According to LAK on r²SCAN geometries, a Zn atom (bonded to 4 O; 3.77 Å from the defect) at an O vacancy with one H 3.7 Å away (charge -1; as H on metal; the missing O was bonded to 2 Ga and 1 Zn; the metals nearest to the vacant site are Zn at 1.4 Å, In at 1.9 Å, Zn at 2.3 Å, Ga at 3.0 Å and Zn at 3.3 Å) in amorphous mixed oxide of indium, gallium and zinc in the atomic proportions 1:1:2 (remark: such values missed their lab check; a learned potential made the glass; metals trap two of the electrons, and in HSE06 such forms are almost never as stable as charge +1) has a quadrupole coupling C_Q of ⁶⁷Zn of 25.3 MHz. At the DFT (LDA) level, polar o-Hf0.5Zr0.5O2 co-doped on the cation sublattice with Mg (3.12%) and Ta (6.25%) (0 GPa, Zr15Hf14Ta2MgO64 quasirandom supercell, single configuration, single domain, 1-axis on the long axis, 3-axis on the polarization vector as defined from cubic fluorite) (remark: not checked against measurements) shows a piezoelectric constant e33 of -1.61 C/m², a piezoelectric constant e31 of -1.33 C/m², a piezoelectric constant e32 of -1.53 C/m², a piezoelectric constant e15 of -0.18 C/m² and a piezoelectric constant e24 of 0.75 C/m². At the r²SCAN+rVV10 level, the band of the rock of CH3 bonded to Si (mixed with the antisymmetric Si-C stretch of CH3 bonded to Si; the 2nd highest in wavenumber of 3 such; 2 modes per cell) at the reacting site after the step SiMe3(NMe2) → SiMe3* + NMe2* on clean (100) face of germanium with p(2×2)-ordered buckled dimers (simulation cell of 1.3 nm²) (remark: the product may have lower forms) shows a share of the named motion in the band of 54 %. At the DFT (r2SCAN) level, Sb solute in Mo2C (space group Pbcn) (rich limits from the elemental reference phases or the onset of spontaneous vacancy formation, neglecting secondary compound phases) (remark: not checked against measurements) shows an equilibrium activation energy of diffusion as an interstitial, from its most stable site (Mo-rich) of 4.34 eV and an equilibrium activation energy of diffusion as an interstitial, from its most stable site (C-rich) of 4.59 eV. According to optB88-vdW on rev-vdW-DF2 geometries, an ordered monolayer of the phosphonic acid C11H26NO3P (R-PO(OH)2 → RPO3H* + H*, R = 11-aminoundecyl, H* on a surface anion) on ZrO2(-111) (monoclinic, clean surface) (remark: not checked against measurements; a small difference, which magnifies errors; at one density or more, a proton has passed between the heads, so the equation gives their average form; at one density or more, protons moved, so the layer isn't quite the equation's product) has a reaction energy per added molecule (on going from 2.25 to 4.51 per nm², negative if favourable) of -3.3 eV. At the r²SCAN+rVV10 level, interstitial carbon in Bi3SbTe6 (space group R-3m) (ordered alloy) (remark: this charge state isn't settled) shows a distance from the C atom to its nearest neighbour, Te (charge 0) of 2.08 Å. According to RPBE-D3//r²SCAN+rVV10, acetic acid adsorbed on bare diamond(100), with symmetric dimers (2×1) (coverage 0.99 per nm², reacted: split into C2H3O2 (on C) and H (on C), 1 O-H bond opened) (remark: the same calculation in r2SCAN+rVV10 missed its lab check; other products may be lower) has a reactive adsorption energy from the gas (negative if exothermic) of -3.96 eV. At the ωB97X-D3(BJ) level, RuOF4 + HF → Ru(OH)F5 (addition, gas phase) (remark: spin-contaminated) shows an activation entropy at 298 K and 1 bar (from separated reactants, singlet path) of -130.6 J/(mol K) and a zero-point contribution to the activation enthalpy (from separated reactants, singlet path) of -2.1 kJ/mol. At the PBEsol ΔSCF on r²SCAN+rVV10 geometries level, an N atom (in C8H19N2Ta; bonded to C and Ta) of the adsorbed product of the step O-H* + O-Ta(NtBu)(NEt2)2* → (O)2Ta(NtBu)(NEt2)* + HNEt2 (earlier: Ta(NtBu)(NEt2)3 binds at O-H and loses NEt2 as HNEt2) on OH-terminated amorphous Ta2O5 (4.7 OH nm⁻²) (surface coverage 0.79 nm⁻²) (remark: not checked against measurements; one small patch, and a learned potential made the glass; the surface is metastable, as it has a lower form; the product may have lower forms) shows a core-level N 1s binding-energy shift (relative to N bonded to C and Ta in gaseous Ta(NtBu)(NEt2)3) of -0.57 eV. According to RPBE on r²SCAN+rVV10 geometries, single Pb atom on freestanding pristine monolayer MoSe2 in the 1H phase (remark: the same calculation in r2SCAN+rVV10 missed its lab check) has a binding energy (at its deepest site, against the free atom, positive if bound) of 0.55 eV and an energy relative to the free atom (at the transition state for passing through) of 5.32 eV. At the DFT (r2SCAN) level, a pair made of interstitial lithium and a sulfur-on-oxygen substitution in alpha-quartz SiO2 (total spin moment of 0 μB in the +1 charge state and 1 μB in the 0 charge state) (remark: a lower electronic state was found; one charge is never the lowest (negative U); the pair isn't bound at some charges; one vibration describes it poorly; from an extrapolated curve; such values missed their lab check) shows a Huang Rhys factor (charge 0, from the geometry of charge +1) of 86. At the PBEsol on rescaled r²SCAN geometries level, a substrate-free layer, 0.57 nm thick, parallel to the (001) plane of TaP (space group I41md) (4 atomic layers thick, inequivalent surfaces, Ta-terminated top covered by an ordered nitrogen overlayer at 9 atoms nm⁻²) (remark: not checked against measurements) shows an adsorption energy per N atom (against ½ N2, negative if bound, without zero-point energy) of -1.21 eV. According to RPBE on r²SCAN geometries, Bi migration by the vacancy mechanism in HfN (space group Fm-3m) (on N's site, paired with a vacancy of N) (remark: not checked against measurements) has a solute-vacancy binding energy (positive if they attract) of 0.40 eV. According to transition-state theory on RPBE//r²SCAN+rVV10, the reaction N2H4(g) → NH2* + NH2* (dissociative adsorption; NH2 goes to the Ga atom and NH2 to the N atom) at two bonded surface atoms (bare Ga and bare N) on GaN(10-10) clean surface (surface supercell of 1.32 nm²) (remark: r2SCAN+rVV10 missed its lab check on barriers; its electronic state is in doubt) has a log10 of the rate of crossing the barrier in s⁻¹ (from the gas at 1 Torr, per free site, 700 °C) of -4.9, a log10 of the rate of crossing the barrier in s⁻¹ (from the gas at 1 Torr, per free site, 900 °C) of -3.3, a log10 of the rate of crossing the barrier in s⁻¹ (from the gas at 1 Torr, per free site, 1100 °C) of -2.2, a log10 of the rate constant of crossing the barrier in s⁻¹ (from the adsorbed state, 700 °C) of 1.5, a log10 of the rate constant of crossing the barrier in s⁻¹ (from the adsorbed state, 900 °C) of 4.0 and a log10 of the rate constant of crossing the barrier in s⁻¹ (from the adsorbed state, 1100 °C) of 5.8. According to hybrid DFT (HSE06), polar Pca2₁ ZrO2 with cation-site Al and anion-site H fractions of 6.25% and 3.12% respectively (cell and ions relaxed to zero stress, single Zr30Al2O62H2 SQS cell) (remark: not checked against measurements) has a calculated band gap (counting any defect levels) of 5.3 eV. At the DFT (r2SCAN) level, an O atom (bonded to 4 In; 3.99 Å from the defect) at an O vacancy (charge +2; the missing O was bonded to 4 In; nearest metals In at 2.4 Å, In at 2.4 Å, In at 2.5 Å, In at 2.6 Å and Zn at 3.7 Å) in amorphous ternary oxide containing indium and zinc in a mole ratio of 5 to 1 (remark: not checked against measurements; a learned potential made the glass; without the cell's charged background, about 0.2 eV higher per unit of positive charge; with the core hole its sign may differ) shows an initial-state O 1s binding-energy shift (relative to its element's mean in the defect-free film) of -0.10 eV and an initial-state O 1s binding-energy shift (relative to the same atom without the defect) of 0.24 eV. At the hybrid DFT (HSE06) level, W on Hf's site in HfZrO4 (space group Pc) (polar orthorhombic phase, Hf and Zr in alternate (001) planes, charge +1, spin 1/2, about C1 symmetry, nucleus: W with 7 O at 1.93 to 2.21 Å, part of the defect and with the most spin) (remark: transition-metal guests' couplings missed their lab check; much of the isotropic part may be the PAW potential's error; the PAW potential made test molecules' isotropic parts too large; the orbital term is left out, and may be large; the isotropic part lacks core polarization; in a test radical the isotropic part was over 25% off the all-electron value) shows an isotropic ¹⁸³W hyperfine coupling a of -175 MHz. According to DFT-PBEsol, TiO2 (space group I41/amd) (anatase-type lattice, tensile strain along [110] under uniaxial stress, other stresses relaxed) (remark: not checked against measurements; in r2SCAN an instability sets in before the peak) has an engineering tensile strain at the peak stress of 42.5 %. At the r²SCAN+rVV10 level, (La, Na) co-doped SrZrO3 perovskite (1 La and 1 Na on Sr sites per 8 f.u.) (lowest-energy ordering sampled, stress-free Pm structure) (remark: not checked against measurements) shows an effective coordination number of La of 7.4, a largest displacement of La from its ideal site of 0.24 Å, a mean bond length of Na of 2.589 Å, a shortest bond of Na of 2.436 Å, an effective coordination number of Na of 5.2 and a largest displacement of Na from its ideal site of 0.05 Å. According to harmonic transition-state theory on RPBE//rev-vdW-DF2, the decomposition of adsorbed RhCl(CO) to adsorbed RhCl and CO over the rhodium (211) surface with 5.6 preadsorbed CO per square nanometer (A = 1.07 nm²) (remark: the saddle has no imaginary mode on a rigid slab; the saddle is mainly another motion than the bond's breaking) has a log10 of the backward rate constant in s⁻¹ (300 °C, per site at unit coverages) of 10.7. According to RPBE-D3//r²SCAN+rVV10, HBr adsorbed on the hydroxylated (1-102) surface of α-Al2O3 carrying 4.1 terminal and 4.1 bridging OH per nm² (undissociated, 0.82 molecules/nm²) (remark: not checked against measurements; at best metastable, as a reacted form is lower in r2SCAN+rVV10) has an adsorption energy (negative if bound) of -0.31 eV. At the r²SCAN on r²SCAN+rVV10 geometries level, a C atom (in C4H11NSi; bonded to 2 H, N and C; one of 2 alike) of reacted SiH3(NEt2) (split into C4H11NSi (on Ir and O), OH (with O from the slab, with no bond to the surface) and H (on Ir)) on Ir(111) surface with a 1/4 ML (2×2) oxygen overlayer in fcc hollow sites (surface coverage 0.98 nm⁻²) (remark: other products may be lower) shows a Bader charge of C (ground state) of 0.28 e, a Bader charge of C (with the core hole, counting its charge) of -0.78 e, an adsorbate's gain of Bader electrons with the core hole (which overstates the charge transfer) of 0.48 and a range of the initial-state C 1s shifts over the like atoms (highest less lowest) of 0.17 eV. According to HSE06 on r²SCAN geometries, an O atom (bonded to 1 Ga and 2 Zn at 1.81 to 1.95 Å) in amorphous Ga-Zn oxide (Ga:Zn = 1:1) (defect-free, quenched sample 4) (remark: such values missed their lab check; a learned potential made the glass) has a quadrupole coupling C_Q of ¹⁷O of 5.06 MHz. According to r²SCAN+rVV10, the etch reaction AlF3(s) + 2 Htfac(g) → AlF(tfac)2(g) + 2 HF(g) (tfac = trifluoroacetylacetonate) of AlF3 bulk phase (space group R-3c) has an overall reaction energy per atom removed of 2.37 eV. According to rev-vdW-DF2, Al(CH3)3 adsorbed on an Al/Ni-terminated NiAl(110) slab already carrying 3.0 Me-amd per nm² (1.64 nm² cell, Me-amd: N,N'-dimethylacetamidinate) has a Al-C bond length within the adsorbate of 1.97 Å. At the LAK + Landauer transport level, Co substitutionals on Si sites at the (113) TB in C54 TiSi2 (2.79 solute atoms per nm², axes named a < b < c) (remark: the same calculation in r2SCAN missed its lab check on pure metals' clean boundaries; the solute changed the boundary's structure; may not be converged) shows a specific resistance added to the clean boundary's of 0.010 fΩ m², a specific resistance of 1.67 fΩ m², a mean electron reflection probability of 50.2 % and a Landauer conductance per area of 0.3009 ×10¹⁵ S/m². At the PBEsol on r²SCAN geometries level, dissolved Cd in TiAl3 (space group I4/mmm) (rich limits set by the pure elements or spontaneous vacancies, ignoring other compounds) (remark: the same calculation in r2SCAN missed its lab check; this route is in doubt) shows an equilibrium activation energy of diffusion by Al vacancies, from its most stable site (Ti-rich) of 2.68 eV and an equilibrium activation energy of diffusion by Al vacancies, from its most stable site (Al-rich) of 3.22 eV. According to HISS, V_Si near the Si3N4/Si(001) interface (depth 3.8 Å in Si (interface 1), site coordinated by 4 Si) (remark: one site in one model; shallow levels aren't counted; the defect moves or rebonds away from this site; includes a wider rearrangement of the stack; the carrier is trapped on other atoms nearby; its rebonding leaves an atom further out short of a bond) has a stable charge with the Fermi level at the VBM of Si of 2 e and a stable charge with the Fermi level at the CBM of Si of -2 e. According to LC-ωPBE-D3(BJ)/SMD//B3LYP-D4, H3PO4-induced cleavage of the Sn-O bond in the Sn(OH)3-OIn(OH)2(H2O) cluster model of an In, Ga, Zn or Sn oxide (e.g. IGZO or ITO), in aqueous solution (3 further explicit waters, etchant at 1 mol/L, a second alternative to the lowest path found, a path on which the metal first binds the new group) (remark: this method missed its lab check; rough, as a constrained structure stands in for a saddle; the metal has fewer neighbors than in many solids, so may react far more easily than its film; the metal may hold too few waters; ωB97M-V's barriers on metals are below measured ones; forms with a further bridge, which can be much lower, were left out) has a Gibbs energy barrier at 25 °C (largest rise from the reactants or any minimum reached first) of 61.8 kJ/mol. According to binary-encounter-Bethe (BEB) theory on G0W0 levels//ωB97X-D3(BJ), gaseous V(OH)3 (name: trihydroxovanadium) (remark: not checked against measurements) has a total electron-impact ionization cross section at 70 eV of 10.1 Å², a total electron-impact ionization cross section at 100 eV of 10.3 Å², a total electron-impact ionization cross section at 200 eV of 8.88 Å², a total electron-impact ionization cross section at 500 eV of 5.59 Å² and a total electron-impact ionization cross section at 1000 eV of 3.49 Å². According to PBEsol on HSE06 geometries, Mg on Si's site next to Mg on Si's site in 4H-SiC (space group P63mc) (4H polytype, charge +1, spin 5/2, on the hexagonal site of Si and the quasi-cubic site of Si, about Cs symmetry, nucleus: Mg with 4 C at 2.08 to 2.13 Å, part of the defect, 2.08 Å from the atom with the most spin, mean of 2 alike) (remark: not a gapped ground state in this method) has a quadrupole coupling eQVzz/h of ²⁵Mg of -4.33 MHz and a net spin on the atom (in its Voronoi cell) of 0.121 electrons. According to CCSD(T) with measured sublimation enthalpies, the reaction Pt(CH3)2(CO)2(g) → Pt(s) + 1/3 C2H2(g) + 2 CO(g) + 4/3 CH4(g) has a reaction enthalpy at 298 K of -0.12 eV.